{"formula": "Ca2HoTaO6", "sg": "P2_1/c", "xc": "hybrid DFT (HSE06)", "remark": "4f levels left out", "calculated minimum direct band gap [eV]": 5.75}
{"formula": "SnAs2O5", "sg": "Pbcn", "xc": "DFT (r2SCAN)", "E_f [eV/atom]": -1.41}